formation of a rearranged SiF2(OCH2CF3)⁺ ion via e⁻ + SiF3(OCH2CF3) → SiF2(OCH2CF3)⁺ + F + 2e⁻ in the gas phase was studied in PBE0-D3(BJ)//ωB97X-D3(BJ) (remark: not checked against measurements), where its minimum energy thermochemically required for the reaction at 0 K equals 13.38 eV.
Within B2GP-PLYP-D3(BJ)//ωB97X-D3(BJ), the gas-phase ion-pair formation e⁻ + BMe2(NSi2H6) → BMe2⁺ + NSi2H6⁻ + e⁻ (remark: not checked against measurements) is found to have a minimum energy thermochemically required for the reaction at 0 K of 8.82 eV.
the gas-phase dissociative electron attachment e⁻ + Si(OH)3(OEt) → Si(OH)3 + OEt⁻ was studied in ωB97M-V//ωB97X-D3(BJ) (remark: not checked against measurements), where its minimum energy thermochemically required for the reaction at 0 K equals 3.76 eV.
Within B2GP-PLYP-D3(BJ)//ωB97X-D3(BJ), the gas-phase DI process e⁻ + Sb(CF3)Cl2 → 2e⁻ + SbCl2⁺ + CF3 (remark: not checked against measurements) is found to have a minimum energy thermochemically required for the reaction at 0 K of 10.48 eV.